Computed values

| formula | space group | system | method | result |
|---|---|---|---|---|
| cubic TlInCl$_2$ (thallium indium chloride) | P2$_1$3, no. 198 | (211) face | r2SCAN+rVV10 | surface formation energy 0.3 J/m2 |
| tetragonal LiNiAlO$_4$ (lithium nickel aluminum oxide) | P4$_1$22, no. 91 | - | r2SCAN+U | cell volume per atom 9 Å³/atom |
| Rb4KAu2Br3 | P4/mmm | - | r2SCAN+rVV10 | mass per unit volume 5.16 g/cc; E$_{hull}$ (compound itself excluded from the hull) 15 meV/atom; E$_{coh}$ per atom 2.91 eV atom⁻¹ |
| RbHf4N5 | P-6m2 | - | DFT (r2SCAN) | bulk modulus B$_0$ 171 GPa |